Computed values

When the (10-11) facet of α-quartz GeO2 in P3_221 (10.5 Å thick film) is calculated with HSE06@PBE, the electron affinity is 6.3 eV.
When the (110) facet of β-SiC (hydrogen-terminated film, 4.6 Å thick) is calculated with HSE06@PBE, the electron affinity is 2.2 eV.
When the (110) facet of ordered Sc0.5In0.5N in P4/mmm (9.1 Å thick film) is calculated with HSEsol, the electron affinity is 3.4 eV.
We ran PBE on the (100) facet of ZrO2 in P4_2/nmc (5.4 Å thick film) and found that its electron affinity is 2.1 eV. Experiment gives ZrO2 (phase not stated) an electron affinity of 2.5 eV.
We ran PBEsol on the (010) facet of hessite (Ag2Te) (4.4 Å thick film) and found that its electron affinity is 4.0 eV.
We ran PBE on the (010) facet of InGa2As3 in Imm2 (12.5 Å thick film) and found that its electron affinity is 4.2 eV.
We ran r2SCAN on a sheet of Hf3S5Se and found that its electron affinity is 5.1 eV.
We ran PBE+D3(BJ) on the (11-20) facet of ordered Cd0.5Zn0.5S in R3m (8.0 Å thick film) and found that its electron affinity is 4.1 eV.
We ran r2SCAN on the (100) facet of YSc2In3N6 in C2/m (7.0 Å thick film) and found that its electron affinity is 2.8 eV.
When the (11-20) facet of ordered In0.5Ga0.5Sb in P3m1 (11.1 Å thick film) is calculated with PBEsol, the electron affinity is 3.9 eV.
We ran LDA on the (010) facet of ordered Hf0.5Zr0.5O2 in Pc (5.0 Å thick film) and found that its electron affinity is 4.0 eV.
When the (100) facet of BaSeO4 in Pnma (13.7 Å thick film) is calculated with PBE, the electron affinity is 2.2 eV.
We ran PBEsol on a (100) film of Mg3H2Cl4 (about 7 Å thick (on the ordered crystal's own axes), with Br for the outermost Cl) and found that its electron affinity is 3.0 eV.
When a sheet of LaYO2I2 in Imma (thickness 1 layer) is calculated with HSE06@PBE, the electron affinity is 2.2 eV.
We ran LDA on the (111) facet of vacancy-ordered double perovskite Rb2TiCl6 in Fm-3m (17.7 Å thick film) and found that its electron affinity is 4.8 eV.
When the (100) facet of Te8Se in C2 (7.4 Å thick film) is calculated with HSE06@PBE, the electron affinity is 3.9 eV.